{"formula": "(100)-oriented HfTe8W surface", "sg": "P422", "case": "t_film = 6.6 Å", "xc": "RPBE", "surface energy [J/m2]": 0.07}
{"formula": "(010)-oriented InSn surface", "sg": "C2/m", "case": "t_film = 8.5 Å", "xc": "AM05", "remark": "doubtful: it includes the strain energy of another functional's geometry", "surface energy [J/m2]": 0.41}
{"formula": "(11-20)-oriented titanium monoaluminide surface", "sg": "P-6m2", "case": "t_film = 4.3 Å", "xc": "GGA-PBEsol", "surface energy [J/m2]": 1.71}
{"formula": "(10-10)-oriented 2H-gallium monoarsenide surface", "case": "t_film = 14.1 Å", "xc": "GGA-PBEsol", "remark": "doubtful: it includes the strain energy of another functional's geometry", "surface energy [J/m2]": 0.58, "lab value": "GaAs (zinc-blende, F-43m): surface energy 0.86 J/m² ((110) face)"}